Calculated properties

Calculations on O interstitial near the amorphous SiO$_2$/amorphous InGaZnO$_4$ interface (5.1 Å into the amorphous InGaZnO4 from interface 1, bonded to 1 O at charge +2, bonded to 1 Ga + 1 In + 1 Zn at charge 0) with HSE06 (remark: one site in one model; a metastable level; includes a wider rearrangement of the stack; the defect moves or rebonds away from this site; its depth differs with its charge; this method missed its lab check; includes rebonding) yield a vertical charge transition level above the VBM of amorphous InGaZnO$_4$ (charge 0 → +1) of -0.10 eV, an ionic relaxation energy in charge state +1 after a vertical transition from charge state 0 of 1.55 eV and a configuration coordinate displacement ΔQ for the +1/0 transition of 27.7 amu^½ Å. Calculations on the F-doped (10$\bar{1}$3)[1$\bar{2}$10] symmetric tilt grain boundary in hcp Ru (substituting for Ru, 2.25 solute atoms per nm²) with LAK + Landauer transport (remark: the same calculation in r2SCAN missed its lab check on pure metals' clean boundaries; may not be converged) yield a ΔRA relative to the clean boundary of 0.174 fΩ m², an ASR (area-specific resistance) of 0.493 fΩ m², a mean reflection coefficient for electrons of 46.5 % and a G/A (Landauer) of 0.9437 ×10¹⁵ S/m².